According to the Bethe-Salpeter equation for an X-ray absorption spectrum (on r2SCAN's bands), K5(O2)Br3 (space group C2/m, no. 12) has a X-ray absorption cross section at the first maximum of the oxygen K edge from the Bethe–Salpeter equation of 5.42 Mb.
According to the Bethe-Salpeter equation for an X-ray absorption spectrum (on r2SCAN's bands), MgAlNOF6 (space group Ima2, no. 46) has a X-ray absorption cross section at the first maximum of the oxygen K edge from the Bethe–Salpeter equation of 6.47 Mb.
At the the Bethe-Salpeter equation for an X-ray absorption spectrum (on r2SCAN's bands) level, Be2NOF5 (space group P212121) (element: O) shows a X-ray absorption cross section at the first maximum of the oxygen K edge from the Bethe–Salpeter equation of 8.75 Mb.
According to the Bethe-Salpeter equation for an X-ray absorption spectrum (on r2SCAN's bands), (NO2)W2F13 (space group P-1, no. 2) has a X-ray absorption cross section at the first maximum of the oxygen K edge from the Bethe–Salpeter equation of 7.70 Mb.
According to the Bethe-Salpeter equation for an X-ray absorption spectrum (on r2SCAN's bands), Rb4Hf2(O2)F10 (space group Immm, no. 71) has a X-ray absorption cross section at the first maximum of the oxygen K edge from the Bethe–Salpeter equation of 6.03 Mb.
According to the Bethe-Salpeter equation for an X-ray absorption spectrum (on r2SCAN's bands), (NO)(AsF6) (space group R3) has a X-ray absorption cross section at the first maximum of the oxygen K edge from the Bethe–Salpeter equation of 10.23 Mb.
According to the Bethe-Salpeter equation for an X-ray absorption spectrum (on r2SCAN's bands), MgAl3NOF12 (space group P1) (remark: at one of O's 3 sites) has a X-ray absorption cross section at the first maximum of the oxygen K edge from the Bethe–Salpeter equation of 9.09 Mb.
At the the Bethe-Salpeter equation for an X-ray absorption spectrum (on r2SCAN's bands) level, (NOF2)(BF4) (space group C2) shows a X-ray absorption cross section at the first maximum of the oxygen K edge from the Bethe–Salpeter equation of 5.02 Mb.
At the the Bethe-Salpeter equation for an X-ray absorption spectrum (on r2SCAN's bands) level, Si2OS3 (space group P-31m, no. 162) shows a X-ray absorption cross section at the first maximum of the oxygen K edge from the Bethe–Salpeter equation of 2.64 Mb.
According to the Bethe-Salpeter equation for an X-ray absorption spectrum (on r2SCAN's bands), AlNOF4 (space group Pbcm, no. 57) has a X-ray absorption cross section at the first maximum of the oxygen K edge from the Bethe–Salpeter equation of 9.01 Mb.
At the the Bethe-Salpeter equation for an X-ray absorption spectrum (on r2SCAN's bands) level, B3O3F3 (space group R-3c, no. 167) shows a X-ray absorption cross section at the first maximum of the oxygen K edge from the Bethe–Salpeter equation of 3.00 Mb.
At the the Bethe-Salpeter equation for an X-ray absorption spectrum (on r2SCAN's bands) level, (NO)(PF6) (space group P-1) shows a X-ray absorption cross section at the first maximum of the oxygen K edge from the Bethe–Salpeter equation of 10.11 Mb.